Calculated properties

r²SCAN predicts that NaMnO2 in P2/c (-1.5% uniaxial strain along [001]) has a calculated VBM–CBM gap of 1.68 eV.
r²SCAN gives In2AlP3 in C2/m (+2.25% biaxial strain in the (001) plane) a calculated VBM–CBM gap of 0.00 eV.